First-principles data

LAK on r2SCAN geometries predicts that GaP (F-43m) with Ge replacing 1.56% of the P atoms (3.9×10²⁰ cm⁻³) (periodic array of neutral dopants, at the undoped r2SCAN lattice, no spin-orbit coupling) (remark: not checked against measurements; its carriers are neither clearly free nor bound; the valence band edge is ill-defined) has a calculated VBM-referenced mean energy of the in-gap impurity band (IB) of 0.06 eV, a calculated E_min − E_VBM for the impurity band in the gap of 0.01 eV, a calculated energy above the VBM of the top of the impurity band in the bandgap of 0.17 eV, an in-gap impurity band filling of 71 %, a fraction of the in-gap impurity band localized on Ge of 13 % and a weight on the first coordination shell of Ge of the impurity band (IB) within the bandgap of 13 %.
r2SCAN with a full core hole predicts that an O atom (neighbours Ga at 1.81 Å (which has 4 O), Ga at 1.85 Å (3 O), In at 2.24 Å (6 O); 3.26 Å from the defect) at an O vacancy (charge 0; the missing O was bonded to 1 In and 2 Ga; nearest metals Ga at 1.7 Å, Ga at 1.8 Å, In at 2.6 Å, In at 3.2 Å and Zn at 3.5 Å) in amorphous indium gallium zinc oxide with an atomic ratio of In:Ga:Zn = 2:3:1 (1 eV broadening, energy scale calibrated to ZnO's measured peak) (remark: such values missed their lab check; a learned potential made the glass) has an O K-edge absorption onset at a cross section of 0.25 Mb of 532.21 eV, an O K-edge XAS centroid (528–548 eV) of 538.68 eV, a position of the 1st of 2 absorption peaks at the O K edge of 534.1 eV and a photon energy of O K-edge absorption peak 2 of 2 of 537.0 eV.
ωB97M-V//ωB97X-D3(BJ) gives the gas-phase dissociative ionization e⁻ + Pt(CO)2(thf) → Pt(CO)2 + THF⁺ + 2 e⁻ (thf: tetrahydrofuran) (remark: not checked against measurements) a reaction threshold energy from thermochemistry at 0 K of 9.50 eV.
harmonic transition-state theory on optB88-vdW//rev-vdW-DF2 predicts that the reaction Ru(C6H6)(chd)* + O* → Ru(C6H6)* + cyclo[CH(O)CH2CH2CHCHCH]* on Ru(10-15) (chd: 1,3-cyclohexadiene) (remark: the same calculation in rev-vdW-DF2 missed its lab check on barriers; an adsorbate's ring lies on the surface, and has nearly left its metal; only an estimate, as no saddle converged) has a log10 of the forward rate constant in site⁻¹ s⁻¹ at 200 °C and unit coverages of -5.6, a log10 of the forward rate constant in site⁻¹ s⁻¹ at 300 °C and unit coverages of -2.2 and a log10 of the forward rate constant in site⁻¹ s⁻¹ at 400 °C and unit coverages of 0.2.
LAK on r2SCAN geometries predicts that an O atom (bonded to 3 Ga; to 3 Ga and 1 Zn without the defect; 2.78 Å from the defect) at an O vacancy (charge +2; the missing O was bonded to 3 Ga; nearest metals Ga at 2.0 Å, Ga at 2.1 Å, Ga at 2.7 Å, Ga at 2.7 Å and Zn at 3.2 Å) in amorphous Ga-Zn mixed oxide with a molar Ga-to-Zn ratio of 5:1 (remark: such values missed their lab check; a learned potential made the glass) has a ¹⁷O quadrupolar coupling constant C_Q of 4.20 MHz.
transition-state theory on RPBE//r2SCAN+rVV10 gives the reaction NH3(g) + CH3* → NH2* + CH4(g) (exchange with a surface group; the molecule's H atom bonds to the surface group's C atom, and the rest of the molecule stays on the surface) at a surface Ga atom on otherwise H-covered Al0.5Ga0.5N(0001) (H on three top atoms in four, a neighbouring Ga bears H, 1.02 nm² cell) (remark: not checked against measurements; one random arrangement of the alloy) a log10 of the rate constant (s⁻¹) for reaction from the adsorbed state at 700 °C of 6.1, a log10 of the rate constant (s⁻¹) for reaction from the adsorbed state at 900 °C of 7.4 and a log10 of the rate constant (s⁻¹) for reaction from the adsorbed state at 1100 °C of 8.2.
LAK on r2SCAN geometries gives a Zn atom (bonded to 4 O; 3.10 Å from the defect) at interstitial H (charge -1; as H on metal; nearest metals In at 1.8 Å, Zn at 2.6 Å, In at 3.1 Å, Zn at 3.1 Å and Zn at 3.1 Å) in amorphous In-Zn mixed oxide with a molar In-to-Zn ratio of 1:1 (remark: such values missed their lab check; a learned potential made the glass; usually not the lowest form at this charge) a ⁶⁷Zn C_Q of -29.3 MHz.
ωB97M-V//ωB97X-D3(BJ) gives the ligand-exchange pathway from GeCl₂(CH₃)₂ + Al(CH₃)₃ to GeCl(CH₃)₃ + Al(CH₃)₂Cl in the gas phase (remark: not checked against measurements) a H(products) − H(reactants) at 298 K of -83.2 kJ mol⁻¹, a reaction Gibbs free energy (T = 100 °C, p = 1 bar) of -83.5 kJ mol⁻¹, a reaction Gibbs free energy (T = 200 °C, p = 1 bar) of -83.8 kJ mol⁻¹, a reaction Gibbs free energy (T = 300 °C, p = 1 bar) of -84.1 kJ mol⁻¹ and a reaction Gibbs free energy (T = 400 °C, p = 1 bar) of -84.4 kJ mol⁻¹.
optB86b-vdW on r2SCAN geometries gives a Ru-for-Si substitution in titanium monosilicide [Pnma] (rich limits set by the pure elements or spontaneous vacancies, ignoring other compounds) (remark: not checked against measurements) a heat of solution of bulk ruthenium at the Ti-rich limit of 0.05 eV and a heat of solution of bulk ruthenium at the Si-rich limit of 1.60 eV.
r2SCAN+rVV10 gives the band of the Al-Cl stretch of Cl bonded to Al and Mo (the higher in wavenumber of 2 such; 2 modes per cell) at the reacting site after the step MoCl4* → MoCl3* + Cl* (earlier: MoCl5 dissociates at its bond to Cl) on clean Al(111) surface (1.1 nm² cell) (remark: such values missed their lab check in r2SCAN+rVV10; the product may have lower forms) an ω_harm (intensity-weighted mean) of 444 cm^-1.
DD-PBE0 on HSE06 geometries predicts that the Hf–Al complex (Hf_Si–Al_Si) in beta-silicon nitride [P6₃/m] (charge 0, spin 1/2, about Cs symmetry, nucleus: Si with 4 N at 1.71 to 1.72 Å, 1.72 Å from the atom with the most spin) (remark: the isotropic part lacks core polarization) has a ²⁹Si isotropic hf coupling (A_xx + A_yy + A_zz)/3 of 25.1 MHz and an anisotropic HF interaction constant b for ²⁹Si (defined by A∥ = a + 2b) of 0.36 MHz.
DFT (r2SCAN) gives near-interface H interstitial in HfO₂/Si(001) (0.7 Å into the amorphous HfO2 from interface 1, the upper (001) face of Si against HfO2, bonded to 1 O at charge +1, bonded to 1 Hf + 1 Si at charge -1, Fermi level at the VBM of Si, against H2 molecules) (remark: one site in one model; not checked against measurements) a formation energy, charge state -1 of 1.42 eV.
hybrid DFT (HSE06) predicts that an O vacancy near the interface of amorphous SiO2 on β-Ga2O3(-201) (0.9 Å into the β-Ga2O3 from interface 2, at a site bonded to 3 Ga) (remark: one site in one model; not converged with the cell's size; this method missed its lab check) has a U_eff (q = +1) of -0.99 eV.
hybrid DFT (HSE06) gives a Mo-for-Cd substitution in sphalerite-type cadmium telluride (net spin 3 μB at charge +1 and 4 μB at charge 0) a (+/0) thermodynamic transition level above the valence band edge of 0.89 eV and a (+/0) thermodynamic transition level below the conduction band edge of 0.63 eV.
optB88-vdW on rev-vdW-DF2 geometries predicts that an ordered monolayer of the carboxylic acid C7H6O2 (R-COOH → RCOO* + ½ H2, R = phenyl) on bare CoSi2(111), ending in a Si-Co-Si trilayer (3.28 molecules per nm², 2 per cell) (remark: not checked against measurements) has a ΔE_rxn per molecule (vs uncoated surface + gas, negative if favourable) of -1.50 eV.
r2SCAN+rVV10 predicts that one Ar atom in a-MgSiO₃ (at one cell's lowest site, centred 2.69 Å from the nearest atom of the undisturbed glass, closest contact Ar to O 2.82 Å, at rest) (remark: a learned potential made the glass) has a harmonic wavenumber ν̃ of the highest-frequency guest mode in a rigid glass matrix of 160 cm^-1, a harmonic wavenumber ν̃ of the 2nd highest guest mode in a rigid glass matrix of 90 cm^-1 and an ω_harm of the guest (3rd highest mode, fixed host) of 50 cm^-1.
DFT (r2SCAN) predicts that an O atom (bonded to 1 In and 2 Ga; 2.96 Å from the defect) at an O vacancy holding one H (charge +1; as H on metal; the missing O was bonded to 2 Ga and 1 Zn; nearest metals Ga at 1.9 Å, Ga at 1.9 Å, Zn at 2.3 Å, Zn at 3.6 Å and Zn at 3.7 Å) in amorphous indium gallium zinc oxide with an atomic ratio of In:Ga:Zn = 1:4:1 (remark: not checked against measurements; a learned potential made the glass; without the cell's charged background, about 0.2 eV higher per unit of positive charge; with the core hole its sign may differ) has an initial-state O 1s binding energy relative to the average for oxygen in the defect-free film of 0.24 eV and an initial-state O 1s core-level shift (CLS) from the same atom's binding energy in the pristine structure of 0.14 eV.
r2SCAN+rVV10 on rescaled r2SCAN geometries gives He bound to the Ni vacancy in nickel monoaluminide [Pm3̄m] (remark: not checked against measurements) a log₁₀ c_v for 50% He trapping at 100 °C (c_v in vacancies per host atom) of -41.2, a log₁₀ c_v for 50% He trapping at 400 °C (c_v in vacancies per host atom) of -22.5 and a log₁₀ c_v for 50% He trapping at 800 °C (c_v in vacancies per host atom) of -13.8.
hybrid DFT (HSE06) predicts that the Fe–C complex (Fe_Ga–C_O) in beta-gallium(III) oxide (charge +1, spin 2, on the Ga site with 6 O at a mean 2.00 Å and the O site with 3 Ga at a mean 1.87 Å, about Cs symmetry, nucleus: C with 1 O at 1.44 Å, 2 Ga at 1.99 Å and 1 Fe at 2.09 Å, part of the defect, 2.09 Å from the atom with the most spin) (remark: may be spin-contaminated) has an isotropic ¹³C hyperfine coupling constant of -11.0 MHz, an anisotropic ¹³C HFC A_aniso (A∥ = A_iso + 2A_aniso) of -9.72 MHz, a net spin within the atom's Voronoi cell of -0.407 electrons, a net s-electron spin within the atom's projector augmented-wave sphere of -0.015 electrons and a site-projected net spin of p character (PAW sphere) of -0.230 electrons.
r2SCAN+rVV10 on rev-vdW-DF2 geometries gives an ordered monolayer of the alcohol C10H5F17O (R-OH → RO* + H*, R = 1H,1H,2H,2H-perfluorodecyl, H* on a surface anion) on bare tetragonal SrTiO3(001), TiO2-ended (1.65 molecules per nm², 1 per cell) (remark: this kind of calculation missed its lab check; such changes were mostly too negative) a coating-induced vacuum level shift without band bending of 0.05 eV.
hybrid DFT (HSE06) predicts that the P–Mg complex (P_Si–Mg_Si) in α-quartz silicon dioxide (net spin 0 μB at charge +1 and 1 μB at charge 0, in a metastable form at charge 0) (remark: it has rearranged away from the named sites; a lower electronic state was found; one vibration describes it poorly; such barriers missed their lab check, and real ones can be far lower) has a classical hole trapping barrier from configuration-coordinate potential energy curves, defect charge 0 before capture of 0.67 eV.
binary-encounter-Bethe (BEB) theory on G0W0 levels//ωB97X-D3(BJ) predicts that gaseous Ni(CO)2(PH3) (name: dicarbonyl(phosphine)nickel) (remark: not checked against measurements) has a σ_ion (total, electron impact, 8 eV) of 0.0533 Å², a σ_ion (total, electron impact, 10 eV) of 0.653 Å², a σ_ion (total, electron impact, 12 eV) of 1.25 Å², a σ_ion (total, electron impact, 15 eV) of 2.29 Å², a σ_ion (total, electron impact, 20 eV) of 5.13 Å² and a σ_ion (total, electron impact, 30 eV) of 9.63 Å².
r2SCAN-D4/SMD//B3LYP-D4 gives Ge-Ge bond cleavage by HF in the germanium cluster model GeH₂(GeH₃)-GeH₃ in water (6 further explicit waters, etchant at 1 mol/L, an alternative to the lowest path found, direct path with no adduct) (remark: this method missed its lab check; rough, as a constrained structure stands in for a saddle; ωB97M-V's barriers for Ge and SiGe are far above those from measured etch rates) a Δ‡G at 25 °C (greatest increase from the reactants or any preceding local minimum) of 158.6 kJ mol⁻¹.
DFT (r2SCAN) gives titanium diboride [P6/mmm] (AlB2-type structure, in tension along [2-1-10], other stresses relaxed) a Young's modulus E in the linear elastic regime of 652 GPa.
r2SCAN-D4/SMD//B3LYP-D4 gives the aqueous cleavage of the Si-O bond of Si-OH at a bridgehead of the cage Si(OSiH2O)3SiH (a cluster model of SiO2) by water (helped by H3PO4) (3 further explicit waters, etchant at 1 mol/L, associative path) (remark: this method missed its lab check; the change with temperature is unreliable) a log10 of the Eyring rate constant per bond (s⁻¹) at 80 °C and 1 M etchant of 1.3 and a log10 of the Eyring rate constant per bond (s⁻¹) at 160 °C and 1 M etchant of 1.3.
binary-encounter-Bethe (BEB) theory on G0W0 levels//ωB97X-D3(BJ) predicts that gaseous MoFCl5 (name: pentachlorofluoromolybdenum) (remark: not checked against measurements) has a σ_max (total electron-impact ionization) of 22.6 Å² and an electron impact energy at maximum σ_ion of 73 eV.
PBEsol on HSE06 geometries gives an Au-for-Si substitution in zincblende Si₀.₅Ge₀.₅ (an ordered alloy, charge 0, spin 1/2, about Cs symmetry, nucleus: Si with 4 Ge at 2.39 to 2.40 Å, 4.64 Å from the atom with the most spin, mean of 2 alike) (remark: not the lowest state that a search found; the ground state is unsure; sensitive to the k-mesh) a net spin within the atom's Voronoi cell of 0.018 electrons.
r2SCAN+rVV10 gives a Ga dangling bond back-bonded to three As atoms near the Al₂O₃/In₀.₅Ga₀.₅As(110) interface (1.2 Å into the In0.5Ga0.5As from interface 1, the upper (110) face of In0.5Ga0.5As against Al2O3, total charge 0, reaction: Ga• + NH3 → Ga-NH2 + H) (remark: one path at one site in one model; the released atom ends up bonded, not free; not checked against measurements) an E_a (forward) of 1.04 eV.
RPBE on r2SCAN geometries gives solute Bi atoms in molybdenum [Im3̄m] (remark: the same calculation in r2SCAN missed its lab check on differences between solutes) a Q_vac (equilibrium, from the most stable site) of 3.61 eV.
HSE06 ΔSCF on r2SCAN geometries predicts that the Si–O complex (Si_C–O_C) in 4H-silicon carbide (4H polytype, charge 0, on the C site with 4 Si at 1.89 Å, atom: C with 4 Si at 1.91 to 1.92 Å, 3.1 Å from the defect) (remark: such values missed their lab check) has a C 1s BE shift referenced to the same crystallographic site in the pristine host of 0.35 eV and a C 1s core-level shift with respect to the site-averaged pristine bulk value of 0.33 eV.
hybrid DFT (HSE06) gives an O atom (bonded to 1 H at 1.01 Å and 2 Al at 1.75 to 1.85 Å; bonded to the added H; 2.3 Å into the amorphous Al2O3 from the interface) at an O vacancy with added 2 H (charge +4; 2.0 Å into the amorphous Al2O3 from the interface) in a stack of Al₂O₃ on SiO₂ (both amorphous) (remark: one small model of the interface; includes a wider rearrangement of the stack; an unsure alignment; atoms move off their sites; the passivant doesn't stay bonded at the defect) an O IAO charge (ground state) of -0.79 e.
ωB97X-D3(BJ) gives the gas-phase protolysis Mo(NH2)F5 + NH3 → Mo(NH2)2F4 + HF a R_Mo–F (reacting bond in reactant 1) of 1.83 Å, a Mo-F Mayer BO (reacting bond, reactant 1) of 0.95, a net charge on the Mo atom in reactant 1 by Hirshfeld partitioning of 1.07 e, a d(H–N) of the reacting bond in the second reactant of 1.01 Å and a H-N Mayer BO (reacting bond, reactant 2) of 1.00.